First-principles data

PBEsol (partly with r²SCAN force constants) + T-matrix and Boltzmann transport gives a substitutional Cl impurity at the C site in 4H-SiC (4H phase, 1×10²⁰ cm⁻³ defects on C h sites, charge state +3, without free-carrier scattering, orientationally averaged) (remark: the same calculation in r2SCAN missed its lab check on dopants that give free carriers; the defect's scattering is probably a little low; from a small supercell, whose images affect the defect strongly) a lattice thermal conductivity at 300 K (free paths limited by boundaries to 20 nm) of 23.5 W/(m K), a lattice thermal conductivity at 300 K (free paths limited by boundaries to 100 nm) of 49.1 W/(m K) and a lattice thermal conductivity at 300 K (free paths limited by boundaries to 1000 nm) of 98.5 W/(m K).